Simulation summary

rVV10 run on monoclinic Cr3 Mo2 W6 (C2/m) (remark: doubtful: it includes the strain energy of another functional's geometry) finished: formation energy = 0.11 eV/atom